Simulation summary

| Compound | Symmetry | Method | Perceptual lightness L* | CIELAB a* | Yellowness (b*) | Chroma C* |
|---|---|---|---|---|---|---|
| CaHfBi<sub>2</sub> | R3m, #160 | r²SCAN+rVV10 | 68 | -1 | -3 | 3 |
| Ca<sub>8</sub>IrIn<sub>2</sub> | C2/m, #12 | r2SCAN | 79 | -1 | 3 | 4 |
| Pd6Sn2P | P-62m | r2SCAN | 82 | -2 | 7 | 7 |
| La3Rh4In2 | C2/m | r2SCAN | 77 | -1 | 1 | 1 |
| Ca2Mg5Zn2Al | P4/mbm | r2SCAN | 91 | 1 | 6 | 6 |
| Mg<sub>6</sub>AuGa<sub>2</sub> | P-62m, #189 | r2SCAN | 90 | 1 | 2 | 2 |
| ZrIrGe | Pnma, #62 | r2SCAN | 75 | 2 | 3 | 3 |
| La<sub>6</sub>Sb<sub>2</sub>Se<sub>3</sub>S | C2/m, #12 | r²SCAN+rVV10 | 57 | -7 | -2 | 7 |
| Hf<sub>2</sub>GaGe | P2<sub>1</sub>/m, #11 | r2SCAN | 74 | 1 | 1 | 1 |
| Sc2Pd2In | P4/mbm | r2SCAN | 78 | 0.00 | 4 | 4 |
| La7Al | Fm-3m | r2SCAN | 90 | -3 | 2 | 4 |
| Sc6MgAg5 | Immm | r2SCAN | 70 | 2 | 0.00 | 2 |